Computed values

## Mg substituting for Sc at the Σ5 (210)[001] symmetric tilt grain boundary in L12 Al3Sc, areal solute density 0.89 atoms/nm²
r2SCAN meta-GGA results
minimum Mg-Al internuclear distance: 2.89 Å
extra boundary-normal displacement of the grains compared with the clean boundary (positive = expansion): 0.00 Å